Computed values

## Sr3WO6 in C2/m
GW (G₀W₀@HSE06) results
strong-absorption edge at α = 10 × 10⁴ cm⁻¹: 5.648 eV
optical reflectivity at a wavelength of 589 nm: 10.58 %
RI at 589 nm: 1.964
extinction coefficient at 589 nm: 0.000
RI at 193 nm: 2.748
extinction coefficient at 193 nm: 1.099

## InN in P42/mnm
MACE-MPA-0 (machine-learned potential) results
polycrystalline shear modulus in the Voigt-Reuss-Hill approximation: 45.25 GPa
Young's modulus (Voigt–Reuss–Hill average): 119.4 GPa
elastic stiffness constant C11: 155.8 GPa
elastic stiffness constant C12: 77.88 GPa
elastic stiffness constant C13: 81.99 GPa
elastic stiffness constant C33: 205.5 GPa

## C16H24Cl2N2O4 in #2, -2% biaxial strain in the (001) plane
vdW-DF2 results
calculated bandgap energy: 1.6 eV

## θ-alumina
r2SCAN results
directionally averaged hole effective mass (harmonic mean): 4.024 mₑ